Simulation summary

- tetragonal RhCoYB$_2$C (I$\bar{4}$m2): SevenNet-0 (machine-learned potential) mean atomic volume 11.7 Å3/atom
- monoclinic Cd$_5$S$_3$Se$_2$ (C2), neutral cadmium monovacancy (site 1 of 3), supercell size: 30 atoms: RS-DDH calculated max. energy gap near E$_F$ 2.028 eV, calculated E$_{LUMO}$ − E$_{HOMO}$ 2.028 eV
- monoclinic PdAg$_2$O$_2$ (C2/m), neutral oxygen monovacancy, 35-atom host supercell, chemical potentials taken from the elemental phases: HSE06 (remark: doubtful: it includes the strain energy of another functional's geometry) formation energy E$_f$ 1.42 eV
- V3P (Pm-3n): PBEsol average DOS within approximately ±0.4 eV of the Fermi level 0.800 states/eV per atom
- Ca4In2O (I41/amd), Mg substituting for Ca (13-fold site), 1 in 16: PBEsol substitution energy 0.69 eV
- tetragonal Ga$_2$AuRhSr (P4/nmm), (1 1 0) face, 6.5 Å thick layer: PBEsol surface energy γ 1.16 J/m^2
- BaMgAuZn (R3m), (11-20) surface, 9.4 Å film: PBEsol work function φ 3.21 eV
- molybdic anhydride-II, cobalt at the molybdenum position, 1-in-8 replacement: rVV10 cell spin magnetic moment 3 μ_B, maximum local spin moment 1.183 μ_B